{"compound": "ZrO2 in space group Pca2₁ (No. 29)", "system": "(101) film, -3% epitaxial strain", "method": "r2SCAN+rVV10", "mean BEC of Zr [e]": 5.37, "mean BEC of O [e]": -2.69}